BaMg2Sb2 (P-3m1) / strained cells' levels (r2SCAN, without spin-orbit coupling) / valence-band deformation potential 2.7 eV
Ga4SiSb2Te (I-42m) / strained cells' levels (r2SCAN, without spin-orbit coupling) / valence-band deformation potential 2.0 eV
CdAlSbS (R3m) / strained cells' levels (r2SCAN, without spin-orbit coupling) / valence-band deformation potential 3.5 eV
Cu2InAlSe3S (P1) / strained cells' levels (r2SCAN, without spin-orbit coupling) / valence-band deformation potential 1.3 eV